Calculated properties

Crystal, Space group, System, Functional, Remark, Result
zinc blende ZnSe, F-43m, "v_Se–Li_Zn complex, charge -1, C3v symmetry, local vibrational mode: the only one, 2-fold degenerate", r²SCAN, the structure may be metastable in r2SCAN, harmonic wavenumber 377 cm^-1; vibrational wavenumber in the harmonic approximation using a cell with 64 sites and a single k point 387 cm^-1; harmonic wavenumber ν̃ of the ⁶Li-labeled defect (⁶Li replacing ⁷Li) 405 cm^-1
amorphous Si3N4 with 4.3 NH2 and 4.3 NH per nm², -, "band of the Si-N stretch of NH2 bonded to Si (mixed with the motion of the slab's own bonds; 6 modes per cell), 1.2 nm² cell", rev-vdW-DF2, "one small patch, and a learned potential made the glass", mean length of the bonds involved in the stretch 1.744 angstrom
amorphous phase of In-Ga-Zn-O with 3:1:2 cation stoichiometry, -, "H atom (of a hydroxyl; nearest O at 0.979 and 2.63 Å; its O has Ga at 1.90 Å (which has 4 O), Zn at 2.20 Å (4 O), In at 2.34 Å (6 O); H at 1.88 Å) at two interstitial H from a split H2 (charge 0; as one H on metal and a hydroxyl; the metals nearest to either H are Zn at 1.6 Å, Zn at 1.9 Å, Ga at 2.3 Å, Zn at 2.5 Å and In at 2.7 Å)", r²SCAN, "such values missed their lab check, which had only other elements; a learned potential made the glass; includes a lasting rearrangement of the glass", ²H NMR quadrupolar coupling parameter C_Q 0.260 MHz; quadrupolar asymmetry 0.03
pre-reactive complex for gas-phase ligand exchange between NbH3Cl2 and AlH3 to form NbH4Cl and AlH2Cl, -, spin multiplicity 1, ωB97M-V//ωB97X-D3(BJ), not checked against measurements, "enthalpy minus the summed enthalpies of the isolated reactants, all at 298 K -132.3 kJ mol⁻¹"